| formula | space group | system | functional | energy per atom referenced to the P-6m2-ordered phase with 33% unlike pairs [meV per atom] |
|---|---|---|---|---|
| Ga2TeSe | P-6m2 | ordering with P-6m2 symmetry, 0% of pairs unlike | HSE06+D3 | 0.402 |
| zirconium niobium gallium carbide (ZrNbGaC) | P-3m1 | ordering with P3m1 symmetry, 0% of pairs unlike | PET-OMat-S (machine-learned potential) | 3.625 |
| In2TeSe | P3m1 | P3m1 order with 0% unlike pairs | PET-MAD-S 1.6+D3(BJ) (machine-learned potential) | 4.036 |